Calculated properties

Calculations on the band of the O-H stretch of weakly hydrogen-bonded OH bonded to Si (the higher in wavenumber of 2 such; one mode per cell) at the reacting site before the step O-SiMe3* + Sn(NMe2)4 → O-Sn(NMe2)3* + SiMe3(NMe2) (earlier: SiMe3(NMe2) binds at O-H and loses NMe2 as HNMe2) on α-cristobalite SiO$_{2}$(101) surface with 4.9 single silanol groups per nm² (cell covering 1.6 square nanometres) with r²SCAN+rVV10 (remark: such values missed their lab check in r2SCAN+rVV10; rough for a hydrogen-bonded group) yield an anharmonic wavenumber estimated from a Morse potential of 3566 1/cm.
Calculations on the band of the O-H stretch of weakly hydrogen-bonded OH bonded to two Zn (the lower in wavenumber of 2 such; one mode per cell) at the reacting site before the step O-MoO2Cl* + H2O → O-MoO2(OH)* + HCl (earlier: MoO2Cl2 binds at O-H and loses Cl as HCl) on a-InGaZnO$_{4}$ terminated by OH at an areal density of 6.9 nm⁻² (cell covering 1.2 square nanometres) with r²SCAN+rVV10 (remark: such values missed their lab check in r2SCAN+rVV10; one small patch, and a learned potential made the glass; rough for a hydrogen-bonded group) yield an anharmonic wavenumber estimated from a Morse potential of 3493 1/cm.
Calculations on the band of the O-H stretch of hydrogen-bonded OH bonded to Hf (one mode per cell) at the reacting site after the step O-H* + O-Hf(OH)3* → (O)2Hf(OH)2* + H2O (earlier: HfCl4 binds at O-H and loses Cl as HCl, then H2O replaces the grafted group's Cl with OH, releasing HCl (three times)) on hydroxylated α-Al$_{2}$O$_{3}$(0001) surface with 15.3 bridging OH groups per nm² (cell covering 1.4 square nanometres) with r²SCAN+rVV10 (remark: such values missed their lab check in r2SCAN+rVV10; the product may have lower forms; rough for a hydrogen-bonded group) yield an anharmonic wavenumber estimated from a Morse potential of 3540 1/cm.
Calculations on the band of the symmetric N-H stretch of weakly hydrogen-bonded NH2 bonded to Si (one mode per cell) at the reacting site before the step N-HfCl(NH2)2* + NH3 → N-Hf(NH2)3* + HCl (earlier: HfCl4 binds at N-H and loses Cl as HCl, then NH3 replaces the grafted group's Cl with NH2, releasing HCl (twice)) on (0001) surface of β-Si$_{3}$N$_{4}$ bearing 6.0 NH$_{2}$ and 6.0 NH per square nanometer (cell covering 1.5 square nanometres) with r²SCAN+rVV10 (remark: such values missed their lab check in r2SCAN+rVV10; rough for a hydrogen-bonded group) yield an anharmonic wavenumber estimated from a Morse potential of 3337 1/cm.